Calculated properties

Pt2GeSi in Pm; DFT (PBE); computed energy gap: 0.00 eV